Computed values

When the Co_Li defect in Li5TaO5 (C2/m) (Wyckoff site 4i, x = 0.29, y = 0, z = 0.15) is calculated with r²SCAN with HSE06 band edges, the emission width at 300 K (electron capture at charge +2) is 0.76 eV.
When the N_O defect in BaO2 (C2/c) is calculated with r²SCAN with HSE06 band edges, the transition level above valence band (+1/0) is 1.32 eV, the transition level below conduction band (+1/0) is 3.66 eV, the transition level above valence band (0/-1) is 2.86 eV and the transition level below conduction band (0/-1) is 2.13 eV.
When a (211) slab of CuPdOSe (P4/nmm) (terminated by PdO over 2 Cu) is calculated with r2SCAN, the work function is 4.9 eV.
When a dilute Cu impurity in MAX-phase Ti2AlN is calculated with r2SCAN (remark: it replaces Al; with a chemical potential of -0.78 eV for the replaced atom), the heat of solution from its element is 0.35 eV.